Simulation summary

Task: estimate the DFT (PBE) result for orthorhombic K2NaGaP2 (Ibam).
Answer: electron effective mass 0.17 electron masses

Q: What does TPSS give for trigonal Cu2AlGaO4 (P-3m1) (-1% biaxial strain in the (0001) plane)?
A: The electron effective mass is 0.53 electron masses.

Task: estimate the DFT-LDA result for PbMgSe2 (Cm) (remark: doubtful: the gap is so narrow that the bands may be inverted).
Answer: electron effective mass 0.38 electron masses

Task: estimate the DFT (PBE) result for cubic SnSi3C4 (P-43m) (-1% biaxial strain in the (111) plane).
Answer: electron effective mass 0.56 electron masses

Task: estimate the r2SCAN meta-GGA result for BaPbTi2O6 (Pmm2) (-1.5% biaxial strain in the (100) plane) (remark: doubtful: it relaxed to a cell whose proportions differ from the given one's by over 8%).
Answer: electron effective mass 0.74 electron masses

Q: What does DFT (PBEsol) give for cubic Cs2PbSnBr6 (Fm-3m)?
A: The electron effective mass is 0.14 electron masses.

Q: What does DFT (PBE) give for rhombohedral TlInS2 (R-3m)?
A: The electron effective mass is 0.25 electron masses.

Task: estimate the DFT (PBE) result for rhombohedral Li2BiNbO6 (R3).
Answer: electron effective mass 0.80 electron masses